With the Boltzmann equation for a metal (on r²SCAN's electron-phonon coupling, with PBEsol's spin-orbit correction), we obtain for C2 Sn1 Ta4 (Cmcm, orthorhombic) an electron mean free path λ at 300 K (r2SCAN, with any SOC correction) of 2.8 nm, a phonon-limited electrical resistivity at 300 K (r2SCAN, including any spin-orbit correction) of 91.73 μΩ cm, a r2SCAN square-wire resistivity ρ (w = 8 nm, T = 300 K, any SOC correction included) of 79.5 μΩ cm, a τ_Drude (300 K, r2SCAN, SOC-corrected where applicable) of 7.1 fs, a ratio of the resistivity along the least conductive direction to that along the most conductive of 1.99 and an intrinsic (phonon-limited) resistivity along the easy transport direction at 300 K of 64.96 μΩ cm.

Calculations on a (10-10) slab of Al3 Cu1 Sc3 Si2 (P-62m, hexagonal) with r2SCAN meta-GGA yield a surface formation energy of 1.38 J m-2.

With r2SCAN meta-GGA, we obtain for a (001) slab of Mg3 Mn1 Te4 (P-4m2, tetragonal) a surface formation energy of 0.52 J m-2.

Calculations on O3 Sr1 (Aea2, orthorhombic) with r²SCANh yield an optical dielectric constant of 2.74, a frequency of the softest optical mode at the Brillouin-zone center of 63 cm-1 and a highest optical phonon frequency for q → 0 including the nonanalytic term of 949 cm-1.